Computed values

AlCu in P63/mmc, no. 194, Pd replacing Cu, 1 in 18; DFT (PBEsol) (remark: doubtful); electronic density of states near the Fermi level (within about 0.4 eV): 0.215 states/eV per atom
famatinite Cu3SbS4, Ge replacing Sb, 1 in 4; optB88-vdW; electronic density of states near the Fermi level (within about 0.4 eV): 0.340 states/eV per atom
Ge2InSbTe5 in P3m1, no. 156; r2SCAN meta-GGA; electronic density of states near the Fermi level (within about 0.4 eV): 0.282 states/eV per atom
W7Mo in C2/m, no. 12, Ta replacing W (site 3 of 4), 1 in 21; LAK; electronic density of states near the Fermi level (within about 0.4 eV): 0.377 states/eV per atom
W3Mo5N8 in Cm, no. 8; r²SCAN+SOC; electronic density of states near the Fermi level (within about 0.4 eV): 0.346 states/eV per atom
Ca2LiAl3 in C2/m, no. 12; DFT (PBEsol); electronic density of states near the Fermi level (within about 0.4 eV): 0.553 states/eV per atom
SnCuO2 in P4mm, no. 99, neutral Sn antisite on the Cu site, 32-atom cell; PBE+D3(BJ); electronic density of states near the Fermi level (within about 0.4 eV): 0.343 states/eV per atom
TiMoN2 in P3m1, no. 156, O replacing N (site 2 of 4), 6.25% O; r2SCAN meta-GGA (remark: doubtful: the average over energy may be far from the value at the Fermi level itself, and can even change the other way); electronic density of states near the Fermi level (within about 0.4 eV): 0.434 states/eV per atom
LiPt6Pd in P4/mmm, no. 123, Ga replacing Li, 1 in 4; DFT (PBE); electronic density of states near the Fermi level (within about 0.4 eV): 1.058 states/eV per atom
Ni3Ag3Al2 in Pmm2, no. 25, Cd replacing Al (site 1 of 2), 25% Cd; DFT (PBEsol); electronic density of states near the Fermi level (within about 0.4 eV): 0.631 states/eV per atom
MgCoNi2C in P4/mmm, no. 123; DFT (PBE); electronic density of states near the Fermi level (within about 0.4 eV): 0.636 states/eV per atom
Ag2CuAl2 in Immm, no. 71, neutral missing Cu atom, 35-atom cell; DFT-LDA; electronic density of states near the Fermi level (within about 0.4 eV): 0.314 states/eV per atom